First-principles data

Task: estimate the r²SCAN + SOC result for Li2Se2O7 (space group Pnma, #62).
Answer: r2SCAN gap with the coupling 3.94 eV

Task: estimate the r²SCAN+rVV10 result for MgPTe3 (space group C2/m).
Answer: hole mass (along b) 0.47 m_e, hole mass (at 6° from a) 0.49 m_e and hole mass (at 6° from the normal to the ab plane) 2.7 m_e